Simulation summary

Calculations on a neutral vacancy on the aluminum sublattice (site 2 of 3) in orthorhombic InAl₅Sb₆ (C222) (vs. pure elements, 24 atoms/cell) with PBE (remark: doubtful: it includes the strain energy of another functional's geometry) yield a formation energy E_f of 2.29 eV. With MACE-MPA-0 (machine-learned potential), we obtain for orthorhombic Sc₃In₂N₅ (Immm) a volume per atom of 12.0 Å³ per atom. With PET-OMat-S (machine-learned potential), we obtain for the (11-20) surface of NbS (P-6m2) (9.8 Å film) a surface energy σ of 1.05 J m⁻². With LAK, we obtain for a neutral vacancy on the nitrogen sublattice in hexagonal ScCu₂N₂I (P-6m2) (supercell of 24 atoms) a N(E) within ~0.4 eV of EF of 0.457 states/eV per atom.